Computed values

vdW-DF-C09 predicts that La8Si7Ge (Cm) (remark: doubtful: it includes the strain energy of another functional's geometry) has a mixing energy relative to LaGe and LaSi in the Cmcm structure of 2.677 meV per atom.